Crystal  Case  Theory  Remark  E_onset(with defect) − E_onset(without defect) for the same atom's O K-edge absorption [eV]  O K-edge XAS centroid shift vs. the same atom in the defect-free structure [eV]
InGaZnO₄ (amorphous, low density, 5.53 g/cm³)  O atom (of a hydroxyl; neighbours Ga at 1.88 Å (which has 4 O), In at 2.18 Å (5 O); H at 0.988 Å; 0.99 Å from the defect) at interstitial H (charge +1; as a hydroxyl; nearest metals Ga at 2.3 Å, In at 2.8 Å, In at 2.9 Å, In at 3.2 Å and In at 3.3 Å)  r2SCAN with half a core hole  such values missed their lab check; a learned potential made the glass  2.00  1.39